DFT results

When the (001) surface of Fe2Ni (Cmcm) (6.8 Å film) is calculated with DFT (PBEsol), the mean density of states in a window of roughly ±0.2 eV centred on E_F is 1.055 states/eV per atom, the spin polarisation near the Fermi level is -59.91 % and the highest spin magnetic moment among all atomic sites is 2.906 μ_B. We ran rev-vdW-DF2 on substitutional tungsten on the tantalum site (site 1 of 2) in Ta4SnC2As (P-6m2) (1-in-16 replacement) (remark: doubtful: it includes the strain energy of another functional's geometry) and found that its substitution energy E_sub is 1.53 eV. We ran MS-B86bl on ordered Nb3Se1.5S0.5 (Amm2) (remark: doubtful: it includes the strain energy of another functional's geometry) and found that its excess enthalpy over a mechanical mixture of I4/mmm Nb3Se2 and I4/mmm Nb3S2 is -1.646 meV per atom. We ran optB86b-vdW on a nanosheet of SnPtO4 (C2/m) (number of layers: 2) and found that its valence band maximum below the vacuum level is 7.43 eV. We ran HSE06 hybrid DFT on a neutral Si-on-Ga antisite (4-fold site) in BaGa3Si (I4mm) (45-atom cell) and found that its mean density of states in a window of roughly ±0.4 eV centred on E_F is 0.224 states/eV per atom. When the (110) surface of La3CuO6 (P2/m) (9.5 Å film) is calculated with MACE-MPA-0+D3(BJ) (machine-learned potential), the surface energy σ is 0.93 J m-2. We ran MACE-MPA-0 (machine-learned potential) on a neutral C-on-Si antisite (next to 1 Ge and 3 Si) in GeSi4C (Imm2) (30-atom cell, from the pure elements) and found that its defect formation enthalpy ΔH_f is 0.79 eV. We ran HSEsol on the ordered BaSe0.5Te0.5(010) surface (Pmmn) (10.2 Å thick) and found that its electron affinity is 2.29 eV.